Within DFT (r2SCAN), Na₃Y₂MnSe₆ [C2/m] is found to have an average Bader charge of Na of 0.86 e, an average Bader charge of Y of 1.97 e, an average Bader charge of Mn of 1.25 e and an average Bader charge of Se of -1.29 e.
Within r²SCAN+rVV10, K₂CdZr(C₂O₄)₄·8H₂O [I-4] is found to have an average Bader charge of K of 0.89 e, an average Bader charge of Cd of 1.45 e, an average Bader charge of Zr of 2.74 e, an average Bader charge of H of 0.62 e, an average Bader charge of C of 1.75 e and an average Bader charge of O of -1.25 e.